DFT results

EAM (force field) run on MgAu5Ag2 (I4/mmm), (100) in-plane biaxial strain of +1.5%, no out-of-plane cell relaxation finished: strain energy = 6.165 meV atom⁻¹, mean in-plane stress (negative in compression) = 3.639 GPa
LDA run on H2Ca2O3 (P-3m1), -0.8% strain applied along the [11-20] axis finished: computed VBM–CBM gap = 3.84 eV